formula	symmetry	case	method	remark	formation energy [eV]
W2Mo2STe7	P3m1, no. 156	neutral missing Te atom (V_{Te}) (site 6 of 7), 36-atom simulation cell, with respect to the elemental phases	r²SCAN+rVV10	doubtful: a reported test of magnetic order or of stability may not show what is said of it	2.01
CdSnS2	P4/mmm, no. 123	neutral S antisite on the Sn site (S_{Sn}), 32-atom simulation cell, with respect to the elemental phases	PET-OMat-S (machine-learned potential)	doubtful: it includes the strain energy of another functional's geometry	2.06
NbWS3Te	Pm, no. 6	neutral missing W atom (V_{W}), 36-atom simulation cell, with respect to the elemental phases	rev-vdW-DF2	doubtful: it includes the strain energy of another functional's geometry	3.75
Sr3Cr2O8	R-3m, no. 166	neutral N interstitial defect (N_{i}), 26-atom simulation cell, with respect to the elemental phases	r²SCAN+rVV10	doubtful: it includes the strain energy of another functional's geometry	6.72
Mg6Ag2Ga	P-3m1, no. 164	neutral Ag antisite on the Mg site (Ag_{Mg}) (next to 4 Ag, 3 Ga and 7 Mg), 36-atom simulation cell, with respect to the elemental phases	DFT-LDA	doubtful: it includes the strain energy of another functional's geometry	0.18
Pt9AuCu2	P4/mmm, no. 123	neutral missing Pt atom (V_{Pt}) (site 4 of 4), 48-atom simulation cell, with respect to the elemental phases	mBEEF	doubtful: it includes the strain energy of another functional's geometry	1.30
PdZrMoSe6	Cm, no. 8	neutral missing Se atom (V_{Se}) (site 1 of 6), 27-atom simulation cell, with respect to the elemental phases	HSE06 hybrid DFT	doubtful: it includes the strain energy of another functional's geometry	0.92
U2N2Te	P-3m1, no. 164	neutral missing U atom (V_{U}), 30-atom simulation cell, with respect to the elemental phases	DFT (PBEsol)	-	3.24
RuAgO3	Pmmm, no. 47	neutral missing Ru atom (V_{Ru}), 30-atom simulation cell, with respect to the elemental phases	r2SCAN meta-GGA	doubtful	3.76
Ge2Si3	I4_1, no. 80	neutral Li interstitial defect (Li_{i}), 40-atom host supercell, Ge-rich regime	HSE06 hybrid DFT	doubtful: it includes the strain energy of another functional's geometry	0.55
TiBi2FeO6	R3, no. 146	neutral missing Bi atom (V_{Bi}) (site 1 of 2), 30-atom simulation cell, with respect to the elemental phases	r²SCAN+rVV10	doubtful: it includes the strain energy of another functional's geometry	0.17
GaAl7Sb8	Cm	neutral Ga-on-Sb antisite (site 3 of 8), 32-atom cell, from the pure elements	DFT (PBEsol)	doubtful: it relaxed to a cell whose proportions differ from the given one's by over 8%	1.72